harmonic transition-state theory on RPBE//rev-vdW-DF2 run on the reaction AlCl2F* → AlCl2* + F* on Al-terminated γ-TiAl(110) finished: log10 of the rate constant of the forward reaction in s⁻¹ at 200 °C = 7.5, log10 of the rate constant of the forward reaction in s⁻¹ at 300 °C = 8.5, log10 of the rate constant of the forward reaction in s⁻¹ at 400 °C = 9.3, log10 of the reverse rate constant in s⁻¹ at 300 °C, per site at unit coverages = 11.2, log₁₀ of the surface reaction probability per collision from the gas phase at 300 °C = 0.0